Simulation summary

Task: estimate the r2SCAN+rVV10 result for Pt3CuAl2 (P3m1) (cell parameters taken from Ni3CuAl2).
Answer: calculated band gap 0.00 eV

Q: What does PBEsol+SOC give for MgPt4Ag (F-43m)?
A: The calculated band gap is 0.00 eV.

Q: What does BLYP give for PtF4 (I41md)?
A: The calculated band gap is 1.04 eV.

Q: What does LDA give for Y2MnZrS6 (R3) (+1.6% biaxial strain in the (10-10) plane)?
A: The calculated band gap is 0.96 eV.

Q: What does HSE06 give for KTaO3 (Pm-3m) (+1.5% shear strain between [110] and [001])?
A: The calculated band gap is 3.48 eV.
In experiments on KTaO3 (Pm-3m), the band gap is 3.6 eV (n-type).

Task: estimate the LDA result for Ga3In2SbN3As3 (P31m).
Answer: calculated band gap 0.00 eV

Task: estimate the BLYP result for WMo3 (P2/m) (+1.5% [001] uniaxial strain).
Answer: calculated band gap 0.00 eV

Q: What does HSE06+D3 give for 1T-PtS2 (P-3m1) (+3% biaxial strain in the (10-10) plane)?
A: The calculated band gap is 1.30 eV.
In the lab, unstrained PtS2 (P-3m1) shows a band gap of 0.95 eV.

Task: estimate the SOGGA11 result for LaBiO4 (C2/c).
Answer: calculated band gap 1.76 eV

Task: estimate the SG4 result for PdPt2 (C2/m).
Answer: calculated band gap 0.00 eV

Task: estimate the PBEsol result for ScTaCoSi2 (C2/m) (at 8 GPa).
Answer: calculated band gap 0.00 eV

Q: What does DSH give for Cs3NbO2S2 (Imm2) (cell parameters taken from Cs3VO2S2)?
A: The calculated band gap is 5.55 eV.

Task: estimate the rVV10 result for C14H4Se12 (P-1).
Answer: calculated band gap 0.70 eV

Q: What does HSE06 give for delafossite LaCuO2 (R-3m) (under biaxial strain of +0.8% in the (10-10) plane)?
A: The calculated band gap is 3.87 eV.

Task: estimate the HISS result for Sc4Sb2GeP (P-3m1).
Answer: calculated band gap 0.00 eV

Task: estimate the HSE06 result for W2MoSiC4 (P3m1) (under biaxial strain of -1% in the (0001) plane).
Answer: calculated band gap 0.00 eV